When substitutional rhodium on the gallium site in beta-gallia (charge +1, spin 1/2, on the Ga site with 6 O at a mean 2.00 Å, about Cs symmetry, nucleus: O with 2 Ga at 1.88 Å and 1 Rh at 1.93 Å, 1.93 Å from the atom with the most spin) is calculated with DD-PBE0 on HSE06 geometries, the ¹⁷O Fermi contact term is -18.5 MHz, the anisotropic part b of the ¹⁷O hyperfine interaction (A∥ = a_iso + 2b) is -26.3 MHz, the ¹⁷O quadrupole coupling constant is 4.61 MHz and the spin-up minus spin-down electron count in the atom's Voronoi cell is 0.151 electrons.